First-principles data

monoclinic HfO2 (space group P21/c), Ta on Hf's site next to interstitial N, charge +1, spin 1/2, about C1 symmetry, nucleus: O with 1 Ta at 2.00 Å and 2 Hf at 2.09 to 2.14 Å, 2.93 Å from the atom with the most spin | HSE (remark: this charge is never the stable one) | smallest-magnitude principal value of the ¹⁷O hyperfine tensor: -1.19 MHz | ¹⁷O principal hyperfine coupling constant (middle by magnitude): -1.86 MHz | ¹⁷O A-tensor eigenvalue of largest magnitude: -10.4 MHz | core correction A_1c to the ¹⁷O Fermi-contact hyperfine coupling: 2.02 MHz
theta-Al2O3 (space group C2/m), Ga on Al's site next to Mg on Al's site, charge 0, spin 1/2, on the Al site with 4 O at a mean 1.77 Å and the Al site with 6 O at a mean 1.93 Å, about C1 symmetry, nucleus: O with 3 Al at 1.77 to 1.87 Å, 2.65 Å from the atom with the most spin | HSE (remark: HSE06, which gave the structure, may spread the hole too far) | smallest-magnitude principal value of the ¹⁷O hyperfine tensor: -0.06 MHz | ¹⁷O principal hyperfine coupling constant (middle by magnitude): 0.09 MHz | ¹⁷O A-tensor eigenvalue of largest magnitude: -27.1 MHz | core correction A_1c to the ¹⁷O Fermi-contact hyperfine coupling: 7.22 MHz
Hf1 O4 Zr1 (space group #7), Sc_Hf-La_Zr pair, polar orthorhombic phase, Hf and Zr in alternate (001) planes, charge -1, spin 1/2, about C1 symmetry, nucleus: O with 2 Zr at 2.04 to 2.17 Å and 1 Hf at 2.14 Å, 4.64 Å from the atom with the most spin | HSE (remark: this charge is never the stable one) | smallest-magnitude principal value of the ¹⁷O hyperfine tensor: 0.37 MHz | ¹⁷O principal hyperfine coupling constant (middle by magnitude): 0.51 MHz | ¹⁷O A-tensor eigenvalue of largest magnitude: -7.97 MHz | core correction A_1c to the ¹⁷O Fermi-contact hyperfine coupling: 2.25 MHz
monoclinic ZrO2 (space group P21/c), Mg on Zr's site next to Y on Zr's site, charge 0, spin 1/2, about C1 symmetry, nucleus: O with 3 Zr at 2.07 to 2.14 Å, 2.6 Å from the atom with the most spin | HSE | smallest-magnitude principal value of the ¹⁷O hyperfine tensor: -0.12 MHz | ¹⁷O principal hyperfine coupling constant (middle by magnitude): -0.21 MHz | ¹⁷O A-tensor eigenvalue of largest magnitude: -19.5 MHz | core correction A_1c to the ¹⁷O Fermi-contact hyperfine coupling: 5.24 MHz
beta-Ga2O3 (space group #12), H_i-Fe_Ga pair, charge 0, spin 2, on the Ga site with 6 O at a mean 2.00 Å, about C1 symmetry, nucleus: O with 2 Ga at 1.81 to 1.82 Å and 1 Fe at 1.99 Å, 1.99 Å from the atom with the most spin | HSE | smallest-magnitude principal value of the ¹⁷O hyperfine tensor: -10.6 MHz | ¹⁷O principal hyperfine coupling constant (middle by magnitude): -12.1 MHz | ¹⁷O A-tensor eigenvalue of largest magnitude: -14.5 MHz | core correction A_1c to the ¹⁷O Fermi-contact hyperfine coupling: 1.28 MHz